{"compound": "FeCo2Ni4 (11-20)", "space_group": "R-3m, no. 166", "system": "4.9 Å slab", "method": "DFT (PBEsol)", "density of electronic states g(E) within roughly 0.2 eV on either side of the Fermi level [states/eV per atom]": 1.290, "spin polarisation near the Fermi level [%]": -73.48, "largest atomic spin magnetic moment [μB]": 2.915}
{"compound": "W3Ag (010)", "space_group": "Cmmm, no. 65", "system": "4.4 Å slab", "method": "DFT (PBEsol)", "density of electronic states g(E) within roughly 0.2 eV on either side of the Fermi level [states/eV per atom]": 1.041}
{"compound": "SnSiTe", "space_group": "P4/nmm", "method": "DFT-LDA", "density of electronic states g(E) within roughly 0.2 eV on either side of the Fermi level [states/eV per atom]": 0.471}
{"compound": "Nb6AsP5 (010)", "space_group": "Imm2, no. 44", "system": "10.1 Å slab", "method": "DFT (PBE)", "density of electronic states g(E) within roughly 0.2 eV on either side of the Fermi level [states/eV per atom]": 0.524}
{"compound": "Ag", "system": "(10-10) film, approximately 10 Å thick, with Pd on the outermost Ag sites", "method": "DFT (PBE)", "density of electronic states g(E) within roughly 0.2 eV on either side of the Fermi level [states/eV per atom]": 0.327}
{"compound": "Ti5Te4 (001)", "space_group": "I4/m, no. 87", "system": "7.4 Å slab", "method": "DFT (PBE)", "density of electronic states g(E) within roughly 0.2 eV on either side of the Fermi level [states/eV per atom]": 1.418}
{"compound": "K2Au3 (100)", "space_group": "Immm, no. 71", "system": "4.8 Å slab", "method": "DFT (PBE)", "density of electronic states g(E) within roughly 0.2 eV on either side of the Fermi level [states/eV per atom]": 0.372}
{"compound": "L10 NiFe (110)", "system": "10.5 Å slab", "method": "DFT (PBE)", "density of electronic states g(E) within roughly 0.2 eV on either side of the Fermi level [states/eV per atom]": 0.848, "spin polarisation near the Fermi level [%]": -60.40, "largest atomic spin magnetic moment [μB]": 2.926}
{"compound": "ordered Ga0.5Al0.5N", "system": "(110) film, ~8 Å thick ({100} of the parent cubic lattice), outermost Al replaced by Y", "method": "r2SCAN meta-GGA", "remark": "doubtful", "density of electronic states g(E) within roughly 0.2 eV on either side of the Fermi level [states/eV per atom]": 0.087}
{"compound": "Sc3CoC4 (100)", "space_group": "Immm, no. 71", "system": "8.5 Å slab", "method": "DFT (PBEsol)", "density of electronic states g(E) within roughly 0.2 eV on either side of the Fermi level [states/eV per atom]": 0.591}
{"compound": "ordered Zr0.5Ti0.5N", "space_group": "P4/mmm, no. 123", "method": "DFT (PBE)", "density of electronic states g(E) within roughly 0.2 eV on either side of the Fermi level [states/eV per atom]": 0.428, "mean carrier speed at the Fermi energy [10⁵ m/s]": 7.138}
{"compound": "Ca2N (11-20)", "space_group": "R-3m, no. 166", "system": "8.9 Å slab", "method": "DFT (PBEsol)", "density of electronic states g(E) within roughly 0.2 eV on either side of the Fermi level [states/eV per atom]": 0.339}
{"compound": "WC-type NbN (11-20)", "system": "7.3 Å slab", "method": "r2SCAN+SOC", "density of electronic states g(E) within roughly 0.2 eV on either side of the Fermi level [states/eV per atom]": 0.523}
{"compound": "Hf2Ta3", "space_group": "C2/m", "system": "(110) surface, 8.8 Å film", "method": "MS2", "density of electronic states g(E) within roughly 0.2 eV on either side of the Fermi level [states/eV per atom]": 1.306}
{"compound": "FeNiB2 (010)", "space_group": "Pmn2_1, no. 31", "system": "10.2 Å slab", "method": "DFT-LDA", "density of electronic states g(E) within roughly 0.2 eV on either side of the Fermi level [states/eV per atom]": 0.716}
{"compound": "PtFe", "system": "(110) film, ca. 8 Å thick", "method": "WC", "density of electronic states g(E) within roughly 0.2 eV on either side of the Fermi level [states/eV per atom]": 1.094, "spin polarisation near the Fermi level [%]": -56.75, "largest atomic spin magnetic moment [μB]": 3.188}
{"compound": "Ni", "system": "(0001) film, approximately 10 Å thick, with Au on the outermost Ni sites", "method": "DFT-LDA", "density of electronic states g(E) within roughly 0.2 eV on either side of the Fermi level [states/eV per atom]": 1.333, "spin polarisation near the Fermi level [%]": -73.29, "largest atomic spin magnetic moment [μB]": 0.669}
{"compound": "SnMgTiTe4", "space_group": "R3m", "method": "r2SCAN meta-GGA", "density of electronic states g(E) within roughly 0.2 eV on either side of the Fermi level [states/eV per atom]": 0.448, "spin polarisation near the Fermi level [%]": 61.33, "largest atomic spin magnetic moment [μB]": 0.443}
{"compound": "Mg3Au", "system": "(0001) film, approximately 8 Å thick, with Sc on the outermost Mg sites", "method": "DFT (PBE)", "density of electronic states g(E) within roughly 0.2 eV on either side of the Fermi level [states/eV per atom]": 0.673}
{"compound": "TiVO4 (100)", "space_group": "I-4m2, no. 119", "system": "3.8 Å slab", "method": "DFT-LDA", "density of electronic states g(E) within roughly 0.2 eV on either side of the Fermi level [states/eV per atom]": 0.614, "spin polarisation near the Fermi level [%]": 68.82, "largest atomic spin magnetic moment [μB]": 0.508}
{"compound": "Sr2CuO4", "space_group": "I4/mmm, no. 139", "method": "PBE+D3(BJ)", "remark": "doubtful", "density of electronic states g(E) within roughly 0.2 eV on either side of the Fermi level [states/eV per atom]": 0.424}
{"compound": "Li2GaPTe", "system": "(110) film, about 10 Å thick (on the ordered crystal's own axes)", "method": "revPBE", "density of electronic states g(E) within roughly 0.2 eV on either side of the Fermi level [states/eV per atom]": 0.241}
{"compound": "CoAl2", "space_group": "P2/m, no. 10", "method": "DFT-LDA", "density of electronic states g(E) within roughly 0.2 eV on either side of the Fermi level [states/eV per atom]": 0.538}
{"compound": "TiVSi2 (100)", "space_group": "Immm, no. 71", "system": "6.8 Å slab", "method": "DFT (PBEsol)", "density of electronic states g(E) within roughly 0.2 eV on either side of the Fermi level [states/eV per atom]": 0.792}